Computed values

cubic KP4Sc3V in P-43m, #215, (001) biaxial strain, ε = +2.4%
functional: DFT (r2SCAN)
average DOS within approximately ±0.2 eV of the Fermi level: 0.823 states/eV per atom

cubic CoFeNi2 in F-43m, #216
functional: LAK
average DOS within approximately ±0.2 eV of the Fermi level: 1.004 states/eV per atom
mean carrier speed at the Fermi energy: 2.858 10⁵ m/s
spin polarisation in the vicinity of the Fermi level: -74.74 %
largest single-site spin moment (m_max): 3.093 μB

hexagonal C2NbV in P-6m2, #187, under 5 GPa pressure
functional: DFT (LDA)
average DOS within approximately ±0.2 eV of the Fermi level: 0.912 states/eV per atom
mean carrier speed at the Fermi energy: 2.757 10⁵ m/s
largest single-site spin moment (m_max): 0.001 μB

cubic AlCu in Pm-3m, #221, fixed RhAl cell
functional: WC
average DOS within approximately ±0.2 eV of the Fermi level: 0.318 states/eV per atom
mean carrier speed at the Fermi energy: 8.923 10⁵ m/s

monoclinic MoNbS3 in P21/m, #11, shear strain of +2.25% between the [001] and [010] directions
functional: rSCAN
average DOS within approximately ±0.2 eV of the Fermi level: 0.329 states/eV per atom

monoclinic C2Hf5N3 in C2/m, #12, (001) biaxial strain, ε = -4.5%
functional: DFT (LDA)
average DOS within approximately ±0.2 eV of the Fermi level: 0.213 states/eV per atom
E(ε) − E(0): 103.5 meV/atom
mean in-plane normal stress in the tension-positive convention: -34.14 GPa

orthorhombic Al2Ba3In2 in Immm, #71
functional: DFT (PBEsol)
average DOS within approximately ±0.2 eV of the Fermi level: 1.102 states/eV per atom

TaVWC2 in R3m
functional: DFT (PBEsol)
average DOS within approximately ±0.2 eV of the Fermi level: 0.603 states/eV per atom
ħω_p (directional average): 5.576 eV
intraband plasma frequency ωp (E ∥ ab): 5.068 eV
ħω_p,c: 6.474 eV
orientation-averaged ρλ product: 7.913 10⁻¹⁶ Ω m²
resistivity–mean free path product in the basal plane: 8.938 10⁻¹⁶ Ω m²

Pd2Pt2GeSi3 in Pm
functional: DFT (PBEsol)
average DOS within approximately ±0.2 eV of the Fermi level: 0.263 states/eV per atom

hexagonal Cr6IrPd in P-6m2, #187
functional: DFT (PBE)
average DOS within approximately ±0.2 eV of the Fermi level: 1.438 states/eV per atom

trigonal AlB3N2P2 in P3m1, #156, (0001) biaxial strain, ε = -1.2%
functional: r2SCAN+D3(BJ)
average DOS within approximately ±0.2 eV of the Fermi level: 0.153 states/eV per atom
mean in-plane normal stress in the tension-positive convention: -8.033 GPa

WVN2 in P3m1
functional: DFT (PBE)
average DOS within approximately ±0.2 eV of the Fermi level: 0.707 states/eV per atom
mean carrier speed at the Fermi energy: 2.290 10⁵ m/s

hexagonal ordered Si0.5Ge0.5 in P63/mmc, #194
functional: GFN1-xTB (tight binding)
average DOS within approximately ±0.2 eV of the Fermi level: 0.495 states/eV per atom
mean carrier speed at the Fermi energy: 6.305 10⁵ m/s
energy per atom referenced to the R3 structure: 368.4 meV/atom

hexagonal BaSi2 in P6/mmm, #191
functional: WC
average DOS within approximately ±0.2 eV of the Fermi level: 0.591 states/eV per atom
mean carrier speed at the Fermi energy: 5.485 10⁵ m/s

WSiAs in P4/nmm
functional: DFT (PBE)
average DOS within approximately ±0.2 eV of the Fermi level: 0.516 states/eV per atom
isotropic shear modulus μ (Hill approximation): 79.41 GPa
isotropic Young's modulus in the Voigt–Reuss–Hill (VRH) scheme: 205.6 GPa
elastic stiffness coefficient c11: 226.8 GPa
elastic stiffness coefficient c12: 146.2 GPa
elastic stiffness coefficient c13: 121.3 GPa

trigonal Co3Rh2Ru in P3m1, #156
functional: DFT (LDA)
average DOS within approximately ±0.2 eV of the Fermi level: 1.177 states/eV per atom
spin polarisation in the vicinity of the Fermi level: -7.94 %
largest single-site spin moment (m_max): 1.686 μB

TaNi3GeSi3 in Pm
functional: DFT (PBEsol)
average DOS within approximately ±0.2 eV of the Fermi level: 0.416 states/eV per atom

trigonal CMoNNb in P3m1, #156
functional: DFT (PBEsol)
average DOS within approximately ±0.2 eV of the Fermi level: 0.386 states/eV per atom
mean carrier speed at the Fermi energy: 3.458 10⁵ m/s

Ga3Al in P4/mmm
functional: DFT (PBE)
average DOS within approximately ±0.2 eV of the Fermi level: 0.400 states/eV per atom

orthorhombic CuZr in Cmcm, #63
functional: AM05
average DOS within approximately ±0.2 eV of the Fermi level: 0.913 states/eV per atom

orthorhombic ordered Zr0.5Ti0.5Pb in Pmma, #51, uniaxial [100] strain of +1%
functional: DFT (LDA)
average DOS within approximately ±0.2 eV of the Fermi level: 0.540 states/eV per atom
E(ε) − E(0): 0.521 meV/atom
uniaxial stress (tension positive): 0.715 GPa

2H-Ag, (10-10) biaxial strain, ε = +2.4%
functional: optB88-vdW
average DOS within approximately ±0.2 eV of the Fermi level: 0.280 states/eV per atom
mean carrier speed at the Fermi energy: 13.97 10⁵ m/s
mean in-plane normal stress in the tension-positive convention: 2.966 GPa

WLi in Pmma
functional: DFT (LDA)
average DOS within approximately ±0.2 eV of the Fermi level: 0.819 states/eV per atom
mean carrier speed at the Fermi energy: 4.011 10⁵ m/s

L12 Fe3Ga
functional: DFT (PBEsol)
remark: doubtful
average DOS within approximately ±0.2 eV of the Fermi level: 0.521 states/eV per atom
spin polarisation in the vicinity of the Fermi level: -10.50 %